Simulation summary

According to PBEsol+D3, HgZnCd2S4 (Amm2) (remark: doubtful: it includes the strain energy of another functional's geometry) has a mixing energy relative to HgZn3S4 and HgCd3S4 in the Amm2 structure of 12.23 meV atom⁻¹.

According to DFT (LDA), a (100) slab of Ga2Al3P5 (C2) (film thickness 17.3 Å) has a CBM depth below vacuum of 4.76 eV.

At the DFT-PBEsol level, a (100) slab of PdNi4 (C2/m) (film thickness 7.2 Å) shows a density of electronic states g(E) within roughly 0.2 eV on either side of the Fermi level of 1.742 states/eV per atom, a spin polarisation of the electronic states near the Fermi level of -78.70 % and a largest single-site spin moment (m_max) of 0.749 μB.

According to DFT-r2SCAN, Pt4Cu3 (R3) has a density of electronic states g(E) within roughly 0.4 eV on either side of the Fermi level of 0.747 states/eV per atom.

According to r²SCAN+rVV10, a (010) slab of SrScCuTe3 (P21/m) (film thickness 8.4 Å) has a CBM depth below vacuum of 3.46 eV.

At the DFT (LDA) level, a (001) slab of SnS (P4/nmm) (film thickness 11.5 Å) shows an ionization energy of 4.55 eV. As measured, SnS (Pnma) has an ionisation energy of 4.71 eV (single crystal, 300 K, XPS).

At the mTASK level, TiSnS3Se (Pm) shows a hole eff. mass (directional harmonic avg.) of 0.456 m₀.

According to mBEEF, SrPb2F6 (Immm) (remark: doubtful: it includes the strain energy of another functional's geometry) has an E_f of -3.08 eV atom⁻¹.

According to DFT-PBEsol, substitutional Rb on the Cs site in Cs2NaWF6 (Fm-3m) (site fraction 1/6) has a substitution energy of 0.07 eV.

According to DFT-r2SCAN, a neutral Zn antisite on the Te site (site 3 of 3) in Cd7ZnSe5Te3 (Pm) (32-atom supercell) has a calculated max. energy gap near EF of 0.379 eV and a calculated E_LUMO − E_HOMO of 0.379 eV.

According to HSEsol, YZn2Al2 (I4/mmm) has a density of electronic states g(E) within roughly 0.4 eV on either side of the Fermi level of 0.221 states/eV per atom.

At the DFT-HSE06 level, a neutral missing H atom in a sheet of LiH2N (48-atom supercell) (remark: doubtful: the result may have an error that comes from the set-up or the analysis) shows a largest single-site spin moment (m_max) of 0.284 μB.

At the optB88-vdW level, a (010) slab of La6Ru2Zn (C2/m) (film thickness 10.5 Å) (remark: doubtful: it includes the strain energy of another functional's geometry) shows a surface energy γ of 1.05 J/m^2.

According to rev-vdW-DF2, substitutional Sb on the Se site in Hf3S4SeTe (Cm) (site fraction 1/4) has a calculated E_LUMO − E_HOMO of 0.000 eV.

According to PET-OMAD-S (machine-learned potential), ZrAgAl (I4mm) has an E_f of -0.30 eV atom⁻¹.

According to WC, a (100) slab of LaCuNiGe2 (I-4m2) (film thickness 6.3 Å) (remark: doubtful) has a density of electronic states g(E) within roughly 0.2 eV on either side of the Fermi level of 0.682 states/eV per atom.